First-principles data

Measurements on Mg (hcp, P63/mmc) find a work function of 3.86 eV ((0001) face). The (0001) facet of Mg (magnesium metal) (#166) (13.1 Å film) was studied in DFT-PBE, where its vacuum work function equals 3.71 eV. Ti3Nb2N5 (001) (#71) (7.6 Å film) was studied in DFT-PBE, where its vacuum work function equals 3.44 eV.